Computed values

Sn2CaBaO6 [No. 225] was studied in PW91, where its volume equals 13.9 Å³/atom. Sc4C3N [No. 221] was studied in r2SCAN+D3(BJ), where its volume equals 12.3 Å³/atom.